{"formula": "(101) surface of α-cristobalite SiO2 with 4.9 Q³ silanols/nm²", "case": "band of the bend of CH bonded to two C and Hf (mixed with the C-C stretch of CH bonded to two C and Hf; the 4th highest in wavenumber of 6 such; 4 modes per cell) at the reacting site after the step O-H* + HfCp2Me2 → O-Hf(C5H5)2Me* + CH4, slab model with a cell area of 1.6 nm²", "xc": "PBEsol", "remark": "not checked against measurements; the product may have lower forms; rough, from few k-points", "sum of the two in-plane components of the infrared intensity per cell [km/mol]": 48}
{"formula": "Si(001)-2×1 with all other surface sites capped by H", "case": "band of the umbrella of GeH3 bonded to Sn (one mode per cell) at the reacting site after the step Ge2H6(g) → GeH3* + GeH3* (at the two atoms of one dimer (bare Si and bare Sn)), slab model with a cell area of 2.4 nm²", "xc": "PBEsol", "remark": "not checked against measurements; the product may have lower forms; rough, from few k-points", "sum of the two in-plane components of the infrared intensity per cell [km/mol]": 260}
{"formula": "amorphous InGaZnO4 with 6.9 OH per nm²", "case": "band of the bend of OH bonded to In and Zn (the lower in wavenumber of 2 such; one mode per cell) at the reacting site before the step O-H* + O-SiH2(NEt2)* → (O)2SiH2* + HNEt2 (earlier: SiH2(NEt2)2 binds at O-H and loses NEt2 as HNEt2), 1.2 nm² cell", "xc": "PBEsol", "remark": "not checked against measurements; one small patch, and a learned potential made the glass; less sure, as it couples to atoms that were held; rough, from few k-points", "sum of the two in-plane components of the infrared intensity per cell [km/mol]": 120}
{"formula": "hydroxylated m-HfO2(-111) with 2.3 terminal and 2.3 bridging OH groups per nm²", "case": "band of the skeletal bend at CH bonded to two C and Ru (mixed with the antisymmetric Ru-C stretch of CH bonded to two C and Ru; one mode per cell) at the reacting site after the step O-H* + Ru(EtCp)(dmpd) → O-Ru(EtCp)* + Hdmpd (dmpd = 2,4-dimethylpentadienyl), slab model with a cell area of 1.3 nm²", "xc": "PBEsol", "remark": "not checked against measurements; the product may have lower forms", "infrared intensity per cell for polarization perpendicular to the surface [km/mol]": 7.0}
{"formula": "(0001) surface of β-Si3N4 bearing 6.0 NH2 and 6.0 NH per square nanometer", "case": "band of the antisymmetric Si-N stretch of NH bonded to two Si (the higher in wavenumber of 2 such; one mode per cell) at the reacting site after the step N-H* + Si(nPr)Cl3 → N-Si(nPr)Cl2* + HCl, slab model with a cell area of 1.5 nm²", "xc": "PBEsol", "remark": "not checked against measurements; the product may have lower forms", "infrared intensity per cell for polarization perpendicular to the surface [km/mol]": 110}
{"formula": "Ru(0001), with a quarter layer of O in hcp hollows (2×2)", "case": "band of the Ru-O stretch of O bonded to three Ru and Ti (the higher in wavenumber of 2 such; one mode per cell) at the reacting site after the step Ti(NMe2)4 → Ti(NMe2)3* + NMe2*, 1.0 nm² cell", "xc": "PBEsol", "remark": "not checked against measurements; the product may have lower forms", "infrared intensity per cell for polarization perpendicular to the surface [km/mol]": 0.1}